DFT results

SevenNet-0 (machine-learned potential) run on beta-WB (Cmcm), (100) surface, 9.5 Å film finished: γ_surf = 2.85 J/m^2
DFT-r2SCAN run on orthorhombic SrY3In2 (Pmc21, #26), (1 1 0) facet, 14.0 Å thick film (remark: doubtful: it includes the strain energy of another functional's geometry) finished: γ_surf = 1.04 J/m^2
HISS run on Ta5Mo2 (R-3m), (0001) surface, 19.5 Å film (remark: doubtful: it includes the strain energy of another functional's geometry) finished: γ_surf = 3.88 J/m^2
DFT-HSE06 run on tetragonal Sc5Ru4In (P4/mmm, #123), (1 1 0) facet, 9.1 Å thick film (remark: doubtful: it includes the strain energy of another functional's geometry) finished: γ_surf = 1.89 J/m^2
DFT-PBEsol run on trigonal GaBP2 (P3m1, #156), (11-20) facet, 5.2 Å thick film finished: γ_surf = 0.76 J/m^2
SevenNet-l3i5 (machine-learned potential) run on trigonal Co2Si3 (P-3m1, #164), (0001) facet, 9.3 Å thick film finished: γ_surf = 1.16 J/m^2
vdW-DF3-opt1 run on trigonal Be2HgZnTe4 (P3m1, #156), (11-20) facet, 10.4 Å thick film (remark: doubtful: it includes the strain energy of another functional's geometry) finished: γ_surf = 0.27 J/m^2
DFT-PBEsol run on HfZr2NbN4 (R3m), (11-20) surface, 4.8 Å film finished: γ_surf = 2.86 J/m^2
DFT-r2SCAN run on trigonal PtAg2 (P-3m1, #164), (10-11) facet, 6.9 Å thick film finished: γ_surf = 1.49 J/m^2
SevenNet-0 (machine-learned potential) run on K4ThO4 (C2/m), (010) surface, 5.6 Å film finished: γ_surf = 0.60 J/m^2
DFT (LDA) run on monoclinic In3Al2NP4 (Cm, #8), (0 1 0) facet, 5.9 Å thick film (remark: doubtful: it includes the strain energy of another functional's geometry) finished: γ_surf = 0.98 J/m^2
PET-OMAD-S (machine-learned potential) run on YAgCu (I4mm), (110) surface, 10.0 Å film finished: γ_surf = 0.99 J/m^2
DFT-PBEsol run on tetragonal MnCo5Zn2 (I4/mmm, #139), (1 0 0) facet, 8.0 Å thick film finished: γ_surf = 2.25 J/m^2
DFT-PBEsol run on tetragonal Hf5Mn4Fe (P4/mmm, #123), (1 0 1) facet, 12.2 Å thick film finished: γ_surf = 2.42 J/m^2
r2SCAN+D3(BJ)-ATM run on LaYO2 (R-3m), (11-20) surface, 13.4 Å film finished: γ_surf = 0.99 J/m^2
HISS run on HfPdCu (I4mm), (110) surface, 14.3 Å film (remark: doubtful: it includes the strain energy of another functional's geometry) finished: γ_surf = 1.76 J/m^2
optB88-vdW run on SnPtO4 (Cmmm), (010) surface, 9.9 Å film (remark: doubtful: it includes the strain energy of another functional's geometry) finished: γ_surf = 1.19 J/m^2
DFT-HSE06 run on tetragonal Hf2MoRu (P4/mmm, #123), (1 1 0) facet, 11.4 Å thick film (remark: doubtful: it includes the strain energy of another functional's geometry) finished: γ_surf = 2.54 J/m^2
SevenNet-l3i5+D3(BJ) (machine-learned potential) run on orthorhombic Ca4AuAgN2 (Amm2, #38), (0 1 0) facet, 5.3 Å thick film finished: γ_surf = 1.24 J/m^2
DFT-r2SCAN run on cubic TiPdNiSn (F-43m, #216), (1 1 0) facet, 11.0 Å thick film finished: γ_surf = 1.43 J/m^2
DFT-HSE06 run on orthorhombic Cu2GeSeTe2 (Imm2, #44), (1 0 0) facet, 4.2 Å thick film (remark: doubtful: it includes the strain energy of another functional's geometry) finished: γ_surf = 0.20 J/m^2
DFT-r2SCAN run on Mg3ZnO4 (Cm), (010) surface, 4.9 Å film finished: γ_surf = 1.48 J/m^2
DFT-r2SCAN run on LiBaP (P63/mmc), (11-20) surface, 4.5 Å film finished: γ_surf = 0.58 J/m^2
DFT-HSE06 run on orthorhombic RuCo2Ni2Al5 (Amm2, #38), (0 1 0) facet, 8.0 Å thick film (remark: doubtful: it includes the strain energy of another functional's geometry) finished: γ_surf = 2.06 J/m^2